Computed values

We ran HSE06 on Sr6FeN5 (P63/mcm, hexagonal) and found that its calculated band gap E_g is 1.22 eV.

When Ta6NiRh5 (Immm, orthorhombic) is calculated with r2SCAN, the Ta 5d orbital occupancy per atom is 3.9, the tantalum 5d band centre (filled states only, Fermi level at zero) is -2.65 eV, the Ni 3d orbital occupancy per atom is 8.8, the nickel 3d band centre (filled states only, Fermi level at zero) is -2.14 eV, the Rh 4d orbital occupancy per atom is 8.2 and the rhodium 4d band centre (filled states only, Fermi level at zero) is -3.22 eV.

We ran r2SCAN on VMo14Cr (P4/mmm, tetragonal) and found that its DOS at the Fermi level is 0.48 per eV per atom.

We ran r2SCAN on Ca4InGe3 (Pmm2, orthorhombic) and found that its optical dielectric constant (real part, 633 nm) is 9.9 and its imaginary part of the dielectric constant at a wavelength of 633 nm is 14.

We ran r²SCAN+rVV10 on AuAlTe2 (Ibam, orthorhombic) and found that its elastic constant C11 is 64.3 GPa, its elastic constant C12 is 19.7 GPa, its elastic constant C13 is 17.6 GPa, its elastic constant C22 is 21.3 GPa, its elastic constant C23 is 13.7 GPa and its elastic constant C33 is 55.6 GPa.

We ran r2SCAN on HfTiMo (Amm2, orthorhombic) and found that its magnitude of the Ti spin magnetic moment with spin-orbit coupling is 0.35 μ_B.

When CoRuIr (Cmcm) is calculated with r2SCAN, the total magnetic moment per atom is 0.00 μ_B/atom.

We ran r2SCAN on CsAgO2 (Cmcm, orthorhombic) and found that its m_e* along c is 0.85 m_e and its effective electron mass in the a direction is 7.7 m_e.

When Sr5FeMo4O15 (P1, triclinic) is calculated with r²SCAN+U, the hole mass 24° off [10−1] is 1.7 m_e, the hole mass 7° off [111] is 4.6 m_e and the hole mass 17° off [1−10] is 41 m_e.

We ran r²SCAN+U on Rb3Tl3CoF8 (R-3m) and found that its on-site magnetic moment m_Co is 2.67 μ_B.

When K(H3PO4)(H2PO4) (P21/c, monoclinic) is calculated with r2SCAN, the electron band mass is 0.54 m_e.

We ran r²SCAN+U on Mn2O3F (Amm2, orthorhombic) and found that its calculated insulating-spin bandgap is 2.58 eV.

We ran r2SCAN on ZrSbH (P-6m2, hexagonal) and found that its interband contribution to ε_2 at 0.5 eV is 7.2, its interband contribution to ε_2 at 0.75 eV is 8.8, its interband contribution to ε_2 at 1 eV is 14, its interband contribution to ε_2 at 1.25 eV is 16, its interband contribution to ε_2 at 1.5 eV is 26 and its interband contribution to ε_2 at 2 eV is 26.

When Ca10Pt7Si3 (P63/mcm, hexagonal) is calculated with r2SCAN, the Drude plasma frequency is 1.11 eV, the v_F,rms is 2.41 ×10⁵ m/s, the electrical resistivity times electron MFP is 102 ×10⁻¹⁶ Ω m², the ħω_p,min is 0.98 eV, the maximum plasma frequency is 1.34 eV and the ρλ product along the best axis is 72.8 ×10⁻¹⁶ Ω m².

When AgIn(SeO3)2 (Pnma, orthorhombic) is calculated with r2SCAN, the nearest-neighbour Se–O distance is 1.70 Å, the nearest-neighbour In–O distance is 2.13 Å and the nearest-neighbour Ag–O distance is 2.54 Å.

We ran r2SCAN on Al5Si (P-62m, hexagonal) and found that its N_3p(E_F) of Al in states/(eV·Al atom) is 0.24 and its N_3p(E_F) of Si in states/(eV·Si atom) is 0.34.